Computed values

Calculations on Ti5Ir [P4/mmm] with PBEsol yield a lowest optical phonon at the zone centre (negative if imaginary) of 105.5 cm⁻¹, a resistivity from phonons at 300 K (in the basal plane) of 51.33 μΩ cm, a resistivity from phonons at 300 K (along c) of 179.5 μΩ cm, an electron-phonon coupling constant λ of 1.339 and an electrons' mean free path at 300 K of 1.547 nm.

With MACE-MPA-0 (machine-learned potential), we obtain for MgAl2Se4 [Cccm] a lowest optical phonon at the zone centre (negative if imaginary) of -94.95 cm⁻¹.